O_i in amorphous InGaZnO4 generated with a cooling rate of 3 K/ps, at a site where it rests at charge 0 as a peroxide ion, with O bonded to Ga at 1.89 Å, In at 2.19 Å, and O bonded to Zn at 1.96 Å, In at 2.25 Å, Ga at 2.33 Å by HISS (remark: a learned potential made the glass; not checked against measurements, and a related check on crystals missed; one site in one model) => (0/-2) level's depth below the conduction band minimum 1.62 eV, (0/-2) level relative to the valence band maximum 1.94 eV
a single Co adatom on Co(0001) with Ru in a quarter of its top layer by r2SCAN+rVV10 (remark: this method missed its lab check on metal adatoms; the added element's arrangement is assumed) => E_ad, free-atom reference (negative for exothermic adsorption) -3.986 eV
reaction IrCp(CO)* → Ir(Cp)* + CO* on Ir(111) by optB88-vdW//rev-vdW-DF2 (remark: the same calculation in rev-vdW-DF2 missed its lab check) => activation barrier relative to the adsorbed reactant 0.05 eV
gaseous FeCp2, name: bis(cyclopentadienyl)iron by ωB97X-D3(BJ) => zero point energy (ZPE) 4.680 eV
dissociation of adsorbed SiH2Br2 into adsorbed SiHBr2 and H on Mo(110) by harmonic transition-state theory on RPBE//rev-vdW-DF2 (remark: it probably has a faster way to split; the saddle is mainly another motion than the bond's breaking; further bonds break past the saddle) => log10(k_f/s⁻¹) at 200 °C 11.2, log10(k_f/s⁻¹) at 300 °C 11.4, log10(k_f/s⁻¹) at 400 °C 11.7, log10 k_b (s⁻¹ per site, unit coverages) at 300 °C 11.2, log10 of the probability of reaction per surface impingement from the gas at 300 °C 0.0
In-Zn-O in the amorphous phase (In:Zn at. ratio 1:3), H atom (neighbours Zn at 1.71 Å (which has 3 O), Zn at 1.72 Å (3 O); nearest O at 2.79 and 2.88 Å) at an O vacancy holding one H (charge -1; as H on metal; the missing O was bonded to 1 In and 3 Zn; nearest metals Zn at 2.0 Å, Zn at 2.1 Å, Zn at 2.4 Å, In at 2.5 Å and Zn at 3.1 Å) by LAK on r2SCAN geometries (remark: such values missed their lab check, which had only other elements; a learned potential made the glass; it may ionize in a larger cell; metals trap two of the electrons, and in HSE06 such forms are almost never as stable as charge +1; includes a lasting rearrangement of the glass) => ²H quadrupole coupling constant C_Q 0.042 MHz, asymmetry parameter η of the electric field gradient tensor 0.77
gaseous boron trifluoride (BF3), B atom (bonded to 3 F), isolated molecule by HSE06 ΔSCF on r2SCAN+rVV10 geometries => B 1s binding energy (referenced to the vacuum level, calibrated to one measured line) 202.86 eV, ΔE_B(B 1s) relative to B bound to 3 Cl in BCl3(g) 2.88 eV
amorphous In-Ga-Zn oxide (In:Ga:Zn = 3:1:2), O atom (bonded to 2 Ga and 1 Zn; 2.80 Å from the defect) at an O vacancy holding one H (charge +1; as H on metal; the missing O was bonded to 1 In, 1 Ga and 2 Zn; nearest metals Ga at 1.7 Å, In at 2.2 Å, Zn at 2.9 Å, Zn at 3.0 Å and Zn at 3.0 Å) by HSE06 on r2SCAN geometries (remark: such values missed their lab check; a learned potential made the glass; includes a lasting rearrangement of the glass) => NQCC C_Q for ¹⁷O 4.19 MHz
gaseous BCl2(OEt), name: dichloro(ethoxy)borane by r2SCAN-D4//ωB97X-D3(BJ) (remark: not checked against measurements; the ion is at best metastable; a dipole-bound anion wouldn't show in this basis) => adiabatic electron affinity -0.12 eV
orthorhombic Hf0.5Zr0.5O2 between TiN(111) electrodes with 5.6 more O per nm², model's only O atom bonded to three Zr and two Hf in the orthorhombic Hf0.5Zr0.5O2 in a stack by PBEsol on r2SCAN geometries (remark: atoms' shifts narrowly missed their lab check; one small model of the interface; the oxide has a head-to-head domain wall; the shift's zero is unsure by a few tenths of an eV) => initial-state O 1s binding-energy shift (relative to the mean line 3 to 5.5 Å from the metal in the orthorhombic Hf0.5Zr0.5O2) -0.33 eV
dissociative (e,2e) reaction of gas-phase SnF3Cl leading to neutral SnF2Cl and the F⁺ ion by ωB97M-V//ωB97X-D3(BJ) (remark: not checked against measurements) => thermochemical threshold at 0 K 21.99 eV
free-standing HfO2 slab (parent phase: polar orthorhombic Pca21, orientation: (011), cation layers: 8), polar axis c, with 1 × (Cl⁻ added on the positive face and H⁺ added on the negative face) per 37 Å² cell by r2SCAN+rVV10 (remark: not checked against measurements; rough, as the bare film leaves this phase) => E_ads per charge pair put on the faces of the bare film by taking up HCl (negative if favourable) -1.902 eV
silicon (Si), substitutional B atom adjacent to a substitutional Ga atom (B_Si–Ga_Si), charge -1, spin 1/2, about C3v symmetry, nucleus: Si with 1 B at 2.05 Å and 3 Si at 2.39 to 2.40 Å, 2.05 Å from the atom with the most spin, mean of 3 alike by PBEsol on HSE06 geometries (remark: probably depends on the cell's size) => ∫(ρ↑ − ρ↓) dV over the atom's Voronoi cell 0.015 electrons
gaseous Si(CH3)3(N(C(CH3)(NCH3))(CH3)), 10 Pa in 100 Pa of N2 by unimolecular rate theory on CCSD(T)//PBE0-D3(BJ) (remark: the same calculation in ωB97M-V missed its lab check on main-group rates; faster routes may be missing) => upper-limit log10 k_tot (k_tot in s⁻¹), single-step unimolecular dissociation, all channels, 100 °C -25.0, upper-limit log10 k_tot (k_tot in s⁻¹), single-step unimolecular dissociation, all channels, 200 °C -16.1, upper-limit log10 k_tot (k_tot in s⁻¹), single-step unimolecular dissociation, all channels, 300 °C -9.9, upper-limit log10 k_tot (k_tot in s⁻¹), single-step unimolecular dissociation, all channels, 400 °C -5.6, temperature giving an upper bound of 0.01 s⁻¹ on the total first-order rate constant for one-step unimolecular decomposition 510 °C
NH3 adsorbed on bare zinc-blende ZnS(110), coverage 0.82 per nm², intact by RPBE-D3//r2SCAN+rVV10 (remark: the same calculation in r2SCAN+rVV10 missed its lab check) => E_ads (negative for stable adsorption) -1.15 eV
bare Ru(0001), O atom (bonded to C and Si, and to Ru of the surface) of intact adsorbed SiMe3(OEt), coverage 0.99 per nm² by r2SCAN on r2SCAN+rVV10 geometries (remark: at best metastable, as a reacted form is lower) => ground-state Bader charge of O -1.36 e, Bader charge on core-ionised O, counting the hole's positive charge -0.82 e, Bader electron gain ΔN of the adsorbate in response to core ionization (overestimates the transferred charge) 0.37
aluminum (Al) (Fm-3m, no. 225), cleavage along a (111) plane doped with Au at Al sites, 3.63 Au per nm² or 1 per 4 primitive cells of the plane, neutral cell, cut between atomic planes 2.30 Å apart by DFT-r2SCAN => cohesive stress at a rigid separation of 0.25 Å 10.5 GPa, cohesive stress at a rigid separation of 0.45 Å 12.7 GPa, cohesive stress at a rigid separation of 0.65 Å 11.9 GPa, cohesive stress at a rigid separation of 0.9 Å 9.32 GPa, cohesive stress at a rigid separation of 1.4 Å 5.30 GPa, cohesive stress at a rigid separation of 2.2 Å 2.26 GPa
Al(N(CH3)2)2Cp adsorbed on the Al/Sc-terminated Al3Sc(111) surface by RPBE//rev-vdW-DF2 (remark: the same calculation in rev-vdW-DF2 missed its lab check) => E_form vs. Al(N(CH3)2)2Cp(g) -0.14 eV, formation energy referenced to solid Al and gas-phase CH4, NH3 and H2 10.82 eV
single Sr atom on freestanding graphene containing a V6 pore (one missing hexagon), where it lands by r2SCAN+rVV10 => Sr Bader charge 1.57 e, μ_Sr (Hirshfeld) 0.07 μB, M_tot 1.04 μB, shortest Sr-C distance 2.76 angstrom
stack of α-In2Se3 (fourfold side down), α-In2Se3 (fourfold side up) and α-In2Se3 (fourfold side down) (bottom to top) in AbBcA BaCcB CaAbC stacking, sites lettered from the bottom, anions in capitals by optB86b-vdW (remark: not checked against measurements) => Δz between the facing atomic planes of layers 1 and 2 (bottom layer = 1) 2.926 angstrom, Δz between the facing atomic planes of layers 2 and 3 (bottom layer = 1) 3.026 angstrom
rutile TiO2 with 1 Mg_Ti and 1 V_O per 8-f.u. cell, lowest arrangement found, (110) film clamped to the lattice of IrO2, space group Cm by HSE06 on r2SCAN+rVV10 geometries (remark: not checked against measurements; for one orientation of the dopants) => theoretical electronic band gap 3.82 eV
CH3-functionalized α-cristobalite SiO2(101) with 4.9 Si–CH3 sites/nm², C atom (in C4F6; bonded to 2 F and C, and to C of the surface) of reacted hexafluorobutadiene (turned into C5H3F6 (with CH3 from the slab, on Si)), coverage 0.61 per nm² by PBEsol ΔSCF on r2SCAN+rVV10 geometries (remark: its lab check passed, but had no case like this; other products may be lower) => C 1s binding energy (referenced to the vacuum level of the adsorbate-free surface, calibrated to one measured line) 294.64 eV
NH3 adsorbed on Rh(111) by optB88-vdW//rev-vdW-DF2 (remark: the same calculation in rev-vdW-DF2 missed its lab check) => adsorption energy (negative values indicate binding) -1.13 eV
Si dangling bond (backed by two N and one O) with added H near the interface of Si4O5N2 on Si(001), 1.9 Å into the amorphous Si4O5N2 from interface 1 by HISS (remark: one site in one model; a lower structure may be missing; not checked against measurements) => energy of the passivation reaction with respect to free H2 molecules, for a Fermi level at the center of the Si bandgap (negative values exothermic) -1.32 eV